HSE06 ΔSCF on r2SCAN+rVV10 geometries gives an N atom (in a molecule with no bond to the surface; bonded to 2 C and Mo; one of 2 alike) of intact adsorbed Mo(NtBu)2(NMe2)2 on (0001)-oriented α-Al2O3 with its surface hydroxylated to 15.3 bridging OH per nm² (coverage 0.73 per nm²) (remark: not checked against measurements) a core-level N 1s binding-energy shift relative to N bonded to 2 C and Mo in gaseous Mo(NtBu)2(NMe2)2 of -0.68 eV.

HSE06 ΔSCF on r2SCAN+rVV10 geometries gives an N atom (in C6H20N4Ta; bonded to 2 C and Ta; one of 2 alike) of the adsorbed product of the step O-Ta(NMe2)4* + NH3 → O-Ta(NH2)(NMe2)3* + HNMe2 (earlier: Ta(NMe2)5 binds at O-H and loses NMe2 as HNMe2) on (101) surface of α-cristobalite SiO2 with a single-silanol density of 4.9 nm⁻² (coverage 0.61 per nm²) (remark: not checked against measurements; the product may have lower forms) a shift of the N 1s binding energy relative to N bonded to 2 C and Ta in gaseous Ta(NMe2)5, mean over 5 alike atoms of 0.79 eV.

PBEsol ΔSCF on r2SCAN+rVV10 geometries predicts that an N atom (in C8H24N4Ta; bonded to 2 C and Ta; N-C 1.44 to 1.46 Å, N-Ta 2.10 Å; one of 2 alike) of the adsorbed product of the step O-H* + Ta(NMe2)5 → O-Ta(NMe2)4* + HNMe2 on hydroxylated wurtzite ZnO(0001), with 5.6 bridging OH per nm² (coverage 0.92 per nm²) (remark: not checked against measurements; the slab has an unscreened polarization field; the product may have lower forms) has a shift of the N 1s binding energy relative to N bonded to 2 C and Ta in gaseous Ta(NMe2)5, mean over 5 alike atoms of -2.51 eV.

r2SCAN ΔSCF on HSE06 geometries gives an N atom (bonded to 4 Ga at 1.88 to 1.98 Å; 2.8 Å from the defect's centre; 1.4 Å into the GaN from the interface at the Ga face (0001) of GaN) at an O vacancy with added F (charge +1; 1.0 Å into the amorphous SiO2 from the interface at the Ga face (0001) of GaN) in a stack of GaN with SiO2 films on its polar faces (remark: atoms' shifts narrowly missed their lab check; one small model of the interface) a N 1s CLS vs. the mean BE in the defect-free GaN interior of 0.73 eV.

HSE06 ΔSCF on r2SCAN+rVV10 geometries gives an N atom (bonded to 2 H and N; accepting an H bond from N, donating an H bond to O) of intact adsorbed N2H4 on aminated m-HfO2(001) surface with bridging NH2 and bridging OH coverages of 3.8 and 3.8 nm⁻², respectively (coverage 0.95 per nm²) (remark: not checked against measurements; the surface is metastable, as it has a lower form) a N 1s binding energy shift relative to N bonded to 2 H and N in gas-phase N2H4 of -0.90 eV.

HSE06 ΔSCF on r2SCAN+rVV10 geometries predicts that an N atom (in a molecule with no bond to the surface; bonded to 2 C and Si; accepting an H bond from N) of intact adsorbed SiMe3(NMe2) on amorphous Si3N4 with 4.3 NH2 and 4.3 NH per nm² (coverage 0.86 per nm²) (remark: not checked against measurements; one small patch, and a learned potential made the glass; the surface is metastable, as it has a lower form) has a ΔBE(N 1s) vs. N bonded to 2 C and 1 Si in Me3SiNMe2(g) of -0.54 eV.

HSE06 ΔSCF on r2SCAN geometries gives a scandium-on-gallium substitution in α-GaN (charge 0, atom: N with 3 Ga at 1.93 to 1.94 Å and 1 Sc at 2.06 Å, 2.1 Å from the defect) (remark: such values missed their lab check) a N 1s BE shift vs. pristine crystal of -0.40 eV.

LAK ΔSCF on r2SCAN geometries gives an N atom (bonded to 2 Ti at 2.10 to 2.16 Å and 3 Zr at 2.16 to 2.26 Å; 2.4 Å from the defect's centre; 1.3 Å outside the electrode's outer plane that the polarization points towards) at a Ti vacancy (in the electrode's outer plane that the polarization points towards) in a stack of orthorhombic-phase Hf0.5Zr0.5O2 with TiN(111) top and bottom electrodes (remark: atoms' shifts narrowly missed their lab check; one small model of the interface; atoms move off their sites; the stack's own moments are left out) a N 1s core-level shift relative to the same atom in the defect-free structure of -0.61 eV.

PBEsol ΔSCF on r2SCAN+rVV10 geometries predicts that an N atom (bonded to 2 H and C, and to Ti of the surface) of intact adsorbed MeNH2 on TiSi2(001) (Strukturbericht C54, clean surface) (coverage 0.64 per nm²) (remark: not checked against measurements; the thin slab distorts; the surface is metastable, as it has a lower form) has a core-level N 1s binding-energy shift (relative to N bonded to 2 H and C in gaseous MeNH2, after adding the adsorbate-free surface's work function) of -0.72 eV.

r2SCAN ΔSCF gives an N atom (bonded to 1 Al at 1.86 Å and 3 Ta at 2.11 to 2.34 Å; bonded to the added Al; in the electrode's outer plane) at Al on Ta's site (0.3 Å outside the electrode's outer plane) in a stack of TaN(001)/m-HfO2(001)/TaN(001) stack (remark: atoms' shifts narrowly missed their lab check; one small model of the interface; the stack has a lower, rebuilt form; includes a wider rearrangement of the stack) a N 1s core-level shift relative to the same atom in the defect-free structure of -0.72 eV.

PBEsol ΔSCF on r2SCAN geometries predicts that a beryllium-on-boron substitution in BN in F-43m, #216 (charge -1, atom: N with 3 B at 1.52 Å and 1 Be at 1.65 Å, 1.6 Å from the defect) (remark: such values missed their lab check) has a N 1s BE shift vs. pristine crystal of -1.63 eV.

r2SCAN ΔSCF on HSE06 geometries predicts that an N atom (bonded to 4 Si at 1.73 to 1.97 Å; 3.0 Å from the defect's centre; 4.1 Å into the amorphous Si3N4 from the interface at the N face (000-1) of Al0.25Ga0.75N) at interstitial H (charge -1; 5.4 Å into the amorphous Si3N4 from the interface at the N face (000-1) of Al0.25Ga0.75N) in a stack of Al0.25Ga0.75N with Si3N4 films on its polar faces (remark: atoms' shifts narrowly missed their lab check; one small model of the interface; includes a wider rearrangement of the stack; includes this model's interface dipole) has a N 1s CLS vs. the mean BE in the defect-free Al0.25Ga0.75N interior of 1.06 eV.

PBEsol ΔSCF on r2SCAN+rVV10 geometries predicts that an N atom (bonded to 2 C and Mo, and to Cu of the surface; one of 2 alike) of intact adsorbed Mo(NtBu)2(NMe2)2 on pristine Cu(111) (coverage 0.67 per nm²) (remark: not checked against measurements) has a core-level N 1s binding-energy shift (relative to N bonded to 2 C and Mo in gaseous Mo(NtBu)2(NMe2)2, after adding the adsorbate-free surface's work function) of 0.43 eV.

r2SCAN ΔSCF on HSE06 geometries gives an added N atom (bonded to 1 H at 1.02 Å and 2 Si at 1.69 to 1.74 Å; 0.2 Å into the amorphous Si4O5N2 from the interface) at an O vacancy with added NH (charge 0; 0.2 Å into the amorphous Si4O5N2 from the interface) in a stack of Si4O5N2/Si(001) interface (remark: atoms' shifts narrowly missed their lab check; one small model of the interface) a N 1s XPS peak shift toward higher binding energy from the average position inside the amorphous Si4O5N2 before the defect is introduced of -0.58 eV.

HSE06 ΔSCF predicts that an N atom (bonded to 3 Si at 1.75 to 1.76 Å; 4.8 Å from the defect's centre; 5.0 Å into the amorphous Si3N4 from the other interface) at an N vacancy (charge -3; 6.2 Å into the amorphous Si3N4 from the interface) in a stack of SiO2 on Si3N4 (remark: atoms' shifts narrowly missed their lab check; one small model of the interface; not converged with the cell's size) has a N 1s XPS peak shift toward higher binding energy from the average position inside the amorphous Si3N4 before the defect is introduced of -1.13 eV.

HSE06 ΔSCF predicts that an N atom (bonded to 3 Si at 1.75 to 1.78 Å; 2.4 Å from the defect's centre; 1.7 Å into the amorphous Si3N4 from the interface) at an N vacancy (charge +1; 1.6 Å into the amorphous Si3N4 from the interface) in a stack of Si3N4/Si(001) interface (remark: atoms' shifts narrowly missed their lab check; one small model of the interface) has a N 1s XPS peak shift toward higher binding energy from the average position inside the amorphous Si3N4 before the defect is introduced of 0.26 eV.